Computed values

When B3-type Al0.75Sc0.25N with cation-site occupancies of 2.08% Mg and 2.08% Hf (cell and ions relaxed to zero stress, single Al34Sc12HfMgN48 SQS cell) is calculated with r²SCAN+rVV10, the mean Bader charge of Al is 2.48 e, the mean Bader charge of Sc is 1.86 e, the mean Bader charge of Mg is 1.68 e, the mean Bader charge of Hf is 2.30 e and the mean Bader charge of N is -2.31 e.
When planar-constrained hexagonal h-AlN with 8.33% of the cations replaced by Sr and 8.33% by Ti (cell and ions relaxed to zero stress, single Al40Sr4Ti4N48 SQS cell) is calculated with r²SCAN+rVV10, the mean Bader charge of Al is 2.51 e, the mean Bader charge of Sr is 1.36 e, the mean Bader charge of Ti is 2.07 e and the mean Bader charge of N is -2.38 e.
When rock salt Al0.75Sc0.25N with Mg on 2.08% of the cation sites and Si on 2.08% of the cation sites (stress-free, one quasi-random Al34Sc12SiMgN48 cell) is calculated with r²SCAN+rVV10, the mean Bader charge of Al is 2.53 e, the mean Bader charge of Sc is 1.89 e, the mean Bader charge of Mg is 1.71 e, the mean Bader charge of Si is 3.10 e and the mean Bader charge of N is -2.36 e.
We ran r²SCAN+rVV10 on planar-constrained hexagonal h-Al0.67Sc0.33N with 2.08% of the cations replaced by Zn and 2.08% by Hf (cell and ions relaxed to zero stress, single Al30Sc16HfZnN48 SQS cell) and found that its mean Bader charge of Al is 2.51 e, its mean Bader charge of Sc is 1.88 e, its mean Bader charge of Zn is 1.09 e, its mean Bader charge of Hf is 2.36 e and its mean Bader charge of N is -2.27 e.